Computed values

Formula	Functional	Remark	Energy difference between substitutional H and the most stable state of H there [eV]	Energy of the H interstitial relative to the lowest-energy H configuration there [eV]
boundary diffusion of H along the Σ5 (001) TGB in face-centered cubic Cu	DFT-r2SCAN	this method missed its lab check	0.61	0.00